First-principles data

Crystal & Symmetry & Case & Method & Remark & Surface formation energy [J m⁻²] \\
\hline
MoNi2Si2 & P4/mbm & (100) surface, 16.8 Å film & MACE-MPA-0 (machine-learned potential) & - & 2.3 \\
CdZn2Se3 & #157 & (10-10) facet, film thickness 6.1 Å & Stillinger-Weber (force field) & - & 0.9 \\
CrRh2 & #194 & (10-10) facet, film thickness 4.6 Å & GAM & doubtful: it includes the strain energy of another functional's geometry & 2.2 \\
Cu8Ge & #139 & (100) facet, film thickness 15.3 Å & HSE12s & doubtful: it includes the strain energy of another functional's geometry & 1.3 \\
barium metavanadate & #12 & (010) facet, film thickness 3.7 Å & MS0 & doubtful: it includes the strain energy of another functional's geometry & 0.3 \\
Sc3NiCu2 & #65 & (010) facet, film thickness 6.7 Å & LDA & doubtful: it includes the strain energy of another functional's geometry & 1.5 \\
PtAg2 & #10 & (100) facet, film thickness 13.8 Å & PET-MAD-S 1.6 (machine-learned potential) & - & 1.1 \\
marcasite FeS2 & Pnnm & (100) surface, 4.4 Å film & GGA-PBEsol & - & 2.2 \\